| Compound | Symmetry | System | Method | V/N [Å^3/atom] |
|---|---|---|---|---|
| HfZr<sub>4</sub> | I4/m | - | HSEsol | 22.6 |
| Ir4P4Te3S | R3 | -1.5% biaxial strain in the (0001) plane | r²SCAN | 17.5 |
| Sc<sub>6</sub>AlN<sub>7</sub> | Immm | biaxially strained by +1.6% in the (001) plane | r²SCAN | 11.3 |
| InAl7N5As2P | Pm | - | r²SCAN | 14.7 |
| Hf<sub>4</sub>Al<sub>2</sub>CB | P-3m1 | - | PET-MAD-S 1.6 (machine-learned potential) | 16.9 |
| IrPtAl<sub>2</sub> | Pmmm | - | optB88-vdW | 14.5 |
| Ba<sub>4</sub>O<sub>3</sub> | P-43m | - | LDA | 29.6 |
| Cs3F2I | P-3m1 | - | r²SCAN | 35.2 |
| ScCdAg2 | P4mm | - | r2SCAN+SOC | 19.3 |
| ZrRhPdPt | Pmmm | - | r²SCAN | 15.8 |
| NaSr<sub>2</sub>O<sub>6</sub>I | Fm-3m | - | MACE-MPA-0 (machine-learned potential) | 13.9 |
| Pb<sub>3</sub>SnSeTe<sub>3</sub> | P4/mmm | biaxially strained by +2% in the (001) plane | optB88-vdW | 36.0 |